Computed values

hydroxylated m-HfO₂(001) slab with 7.6 bridge-bonded OH per nm² of surface, surface O atom (bonded to 2 Hf, and to Zr of the adsorbate; 0.1 Å below the adsorbate-free surface's top heavy atom) beside reacted Zr(NMe2)4 (turned into C8H26N4Zr (with H2 from the slab, on O)), coverage 0.95 per nm² by r²SCAN ΔSCF on r²SCAN+rVV10 geometries (remark: its lab check passed, but had no case like this; other products may be lower) -> BE(O 1s) relative to E_vac of the surface prior to adsorption (single-line experimental calibration) 535.36 eV, O 1s relative binding energy (substrate line set to zero) 0.06 eV, O 1s initial-state shift vs. the substrate line 0.08 eV, final-state (screening) contribution to the O 1s binding energy shift from the substrate line -0.02 eV
beta-Si₃N₄ (No. 176), Tc-for-Si substitution (TcSi), net spin 1 μB at charge -2 and 0 μB at charge -3, in a metastable form at charge -3 by DFT (r2SCAN) (remark: one charge is never the lowest (negative U); a lower electronic state was found; one charge would lose its carrier to a band; such energies were too low in their lab check) -> vertical defect-to-conduction-band transition energy, initial charge -3 0.87 eV, photon energy of vertical emission on hole capture at charge -3, if radiative 4.12 eV